With r²SCAN, we obtain for a neutral missing barium atom in BaAg4 [C2/m] a net magnetic moment of the vacancy supercell relative to the pristine supercell of 0.00 μ_B. With r²SCAN, we obtain for a neutral Mg vacancy in MgS [F-43m] a net magnetic moment of the vacancy supercell relative to the pristine supercell of 2 μ_B.